| Formula | Symmetry | Case | Functional | Result |
|---|---|---|---|---|
| B2 RuGa | Pm-3m | +1.5% biaxial strain in the (001) plane, other dimensions held | TM | density of electronic states g(E) within roughly 0.2 eV on either side of the Fermi level 0.907 states/eV per atom; mean magnitude of the group velocity on the Fermi surface 4.757 10⁵ m/s; strain-induced change in total energy 8.419 meV/atom; ⟨σ$_∥$⟩ (tension positive) 6.455 GPa |
| Ca3LaRh4Sn8 | Cm | at 1 GPa | DFT (r2SCAN) | density of electronic states g(E) within roughly 0.4 eV on either side of the Fermi level 0.378 states/eV per atom |
| CuSn$_2$Sb$_3$ | Cc, No. 9 | at 1 GPa | DFT (PBEsol) | V/N 30.6 Å³ per atom |
| MgScRhPt | F$\bar{4}$3m, No. 216 | - | PET-MAD-S 1.6 (machine-learned potential) | speed of sound (longitudinal, polycrystalline) 4.377 km s⁻¹; S-wave velocity of the polycrystalline material 2.103 km s⁻¹; Debye temperature from elastic wave velocities 279.8 K |